First-principles data

Formula	Space group	Case	Theory	Result
MgCo4Te4O12Cl2	C2/c, #15	-	r²SCAN+U+rVV10	B_0 45 GPa
zirconium niobium carbide (ZrNb2C2)	C2/c, #15	(10-1) slab	r²SCAN	WF 4.0 eV
Co2MnSn	Fm-3m	double counting: fixed, bands: pbesol, kelvin: 600	PBEsol+DMFT at 600 K with a fixed double counting	proportion of states on the magnetic ions at the poorer edge of the DMFT band gap, defined as 0 if the gap is absent or set by a broad band 0.00 %; DMFT average long-lived local moment per Mn atom 3.51 μB
hafnium vanadium fluoride (HfVF6)	Fm-3m, #225	-	HSE06	calculated E_g 4.0 eV
MnSn intermetallic	P4/nmm, #129	-	r²SCAN	net magnetization 1.8 μ_B/atom
bismuth cobalt manganese oxide (Bi2CoMnO6)	C2/c, #15	-	r²SCAN+U	net magnetization 0.6 μ_B/atom
tetragonal zircon bismuth orthovanadate	I41/amd, #141	-	HSE06	net magnetization 0.0 μ_B/atom
manganese iron germanide (MnFe3Ge8)	P4/mmm, #123	-	r²SCAN	max. atomic moment 3.52 μB; saturation magnetisation μ_0M_s 0.00 T; magnitude of the spin polarisation P at the Fermi energy 0.00 %; FM stabilisation energy against the most favourable competing order -14 meV per magnetic atom